r2SCAN gives KHCl2 (R-3m) (on the lattice of TlHCl2) a static permittivity of 15.1.